Crystal & Space group & Theory & Formation enthalpy [eV atom⁻¹] \\
\hline
HgPbSe2 & P3m1 & PET-OMat-S (machine-learned potential) & -0.28 \\
Na3AsS4 & P-421c & SevenNet-l3i5 (machine-learned potential) & -0.77 \\
ScBiO$_{3}$ & R3m & DFT-PBE & -2.32 \\
Pb$_{2}$CdSe$_{2}$Te & Imm2 & MACE-MPA-0 (machine-learned potential) & -0.47 \\